Calculated properties

bare wurtzite ZnO(10-10), ordered monolayer of the carboxylic acid C3H6O2 (R-COOH → RCOO* + H*, R = ethyl, H* on a surface anion), 2.98 molecules per nm², 1 per cell | optB88-vdW on rev-vdW-DF2 geometries (remark: not checked against measurements) | per-molecule reaction energy ΔE$_r$ (from the uncoated surface and gaseous reactant, ΔE$_r$ < 0 favorable) -2.62 eV
hydroxyl-covered monoclinic ZrO$_2$($\bar{1}$11) with a bridging OH density of 4.5 × 10¹⁴ cm⁻², surface O atom (bonded to Zr, and to Zr of the adsorbate; 0.3 Å above the adsorbate-free surface's top heavy atom) beside the adsorbed product of the step O-H* + (O)2Zr(C5H5)(NMe2)* → (O)3Zr(C5H5)* + HNMe2 (earlier: ZrCp(NMe2)3 binds at O-H and loses NMe2 as HNMe2, then the grafted group loses NMe2 as HNMe2 to another O-H), adsorption density 0.75 nm⁻² | PBEsol ΔSCF on r2SCAN+rVV10 geometries (remark: its lab check passed, but had no case like this; the product may have lower forms) | O 1s core-level binding energy (CLBE, from the surface's pre-adsorption vacuum level, aligned to one measured peak) 534.38 eV | XPS chemical shift of O 1s from the substrate component -0.45 eV
β-gallia, beryllium–lithium defect pair (Be$_{\mathrm{Ga}}$–Li$_{\mathrm{Ga}}$), charge 0, spin 1/2, on the Ga site with 4 O at a mean 1.84 Å and the Ga site with 4 O at a mean 1.84 Å, about C1 symmetry, nucleus: Ga with 6 O at 1.94 to 2.09 Å, 3.23 Å from the atom with the most spin | r2SCAN on HSE06 geometries | ⁶⁹Ga quadrupole coupling constant -19.6 MHz | ∫(ρ↑ − ρ↓) dV over the atom's Voronoi cell -0.003 electrons
zircon-type hafnium(IV) silicate, lanthanum–lanthanum defect pair (La$_{\mathrm{Hf}}$–La$_{\mathrm{Hf}}$), charge -1, spin 1/2, about C2h symmetry, nucleus: O with 1 Si at 1.62 Å and 2 Hf at 2.06 to 2.33 Å, 6.27 Å from the atom with the most spin, mean of 2 alike | DFT-HSE06 | isotropic part of the ¹⁷O hyperfine tensor -2.81 MHz | ¹⁷O dipolar hyperfine coupling T (A∥ = a$_{iso}$ + 2T) -3.33 MHz | ¹⁷O quadrupole coupling constant -2.80 MHz | electric field gradient asymmetry parameter 0.80 | ∫(ρ↑ − ρ↓) dV over the atom's Voronoi cell 0.019 electrons | spin-up minus spin-down p occupation in the atom's PAW sphere 0.017 electrons
individual gold atom adsorbed on the (110) surface of copper under an equibiaxial compressive strain of 3% | transition-state theory on RPBE with r2SCAN+rVV10's prefactor (remark: not checked against measurements) | Γ$_{hop}$ per path in the easiest direction at 25 °C 2.3e+06 s⁻¹ | Γ$_{hop}$ per path in the easiest direction at 100 °C 3.4e+07 s⁻¹ | Γ$_{hop}$ per path in the easiest direction at 250 °C 7.4e+08 s⁻¹ | Γ$_{hop}$ per path in the easiest direction at 400 °C 4.1e+09 s⁻¹
the gas-phase reaction MoH2Cp2 + SiF(OH)(OSiH3)2 → MoH(OSiF(OSiH3)2)Cp2 + H2, second reactant: a molecular model of a silanol beside a fluoride; surface modeled: silica | r2SCAN-D4//ωB97X-D3(BJ) (remark: not checked against measurements) | ΔH of reaction at 298 K -25.7 kJ/mol
quartz (silicon(IV) oxide) (P3$_2$21), boron–copper defect pair (B$_{\mathrm{Si}}$–Cu$_{\mathrm{i}}$), total magnetic moment 1 μB for q = -1 and 0 μB for q = -2, metastable configuration at q = -1 | DFT-r2SCAN (remark: it has rearranged away from the named sites; one charge is never the lowest (negative U); such values missed their lab check) | photoluminescence linewidth at 0 K for recombination of a conduction-band electron with the defect in charge state -1 0.54 eV | luminescence band width at 0 K for capture of a hole by the defect with charge -2 0.53 eV
nitrided SiO$_2$ layer on the basal faces of 4H-SiC, Si atom (bonded to 2 O at 1.64 to 1.66 Å, 1 N at 1.80 Å and 1 Si at 2.58 Å; 1.5 Å from the defect's centre; 2.6 Å into the amorphous SiO2 from the interface at the Si face (0001) of 4H-SiC) at an O vacancy (charge 0; 3.9 Å into the amorphous SiO2 from the interface at the Si face (0001) of 4H-SiC) in a stack | DFT-HSE06 (remark: one small model of the interface) | Si IAO charge (ground state) 1.23 e
indium gallium zinc oxide (P2/m), tungsten–vacancy defect pair (W$_{\mathrm{In}}$–v$_{\mathrm{Ga}}$), ordered-cation cell, In site, coordination number 6 (O), d$_{avg}$ = 2.19 Å, M = 1 μB (q = +1), M = 0 μB (q = 0), metastable at q = +1 | HSE06 + one-dimensional multiphonon theory (remark: the same atoms are lower as another defect; the carrier changes its orbital on the way; from an extrapolated curve; near or past the s-wave limit, so it only shows fast capture; such values missed their lab check badly, and real capture can be far faster) | direct NMP hole capture cross section, 300 K, charge state 0 4.4e-14 cm² | direct NMP hole capture cross section, 150 K, charge state 0 7e-14 cm² | direct NMP hole capture cross section, 450 K, charge state 0 3.2e-14 cm² | hole capture coefficient C$_p$ at room temperature by direct multiphonon capture, initial charge state 0 3.6e-07 cm³/s | thermal activation energy of σ$_p$ near 300 K, hole capture by the defect in charge state 0 -0.02 eV
wurtzite GaN (P63mc), Ir on Ga's site, charge -1, spin 3/2, about C3v symmetry, nucleus: Ga with 4 N at 1.91 to 1.95 Å, 3.25 Å from the atom with the most spin, mean of 3 alike | r2SCAN on HSE06 geometries (remark: the isotropic part lacks core polarization; in a test radical the isotropic part was over 25% off the all-electron value) | A$_{iso}$(⁶⁹Ga) 5.09 MHz | axial hyperfine coupling constant b of ⁶⁹Ga (with A∥ = a + 2b) -0.69 MHz
F interstitial in amorphous Ga-Zn-O (Ga:Zn = 1:2), site where it relaxes to a fluoride ion in the -1 charge state, d(F–Zn) = 2.04, 2.11, 2.14 Å, E$_F$ = E$_C$, μ_F = ½E(F$_2$) | HSE06 (relaxed in HSE06) (remark: a learned potential made the glass; not checked against measurements; one site in one model) | formation energy at charge -1 -3.56 eV
Si$_2$Cl$_6$/Si$_{0.5}$Ge$_{0.5}$(100)-p(2×2), bare surface, buckled dimers, 0.82 intact molecules per nm² | r2SCAN+rVV10 (remark: one random arrangement of the alloy; at best metastable, as a reacted form is lower in r2SCAN+rVV10) | net atoms-in-molecules (Bader) charge on the adsorbate -0.70 e | adsorption-induced vacuum level shift 0.42 eV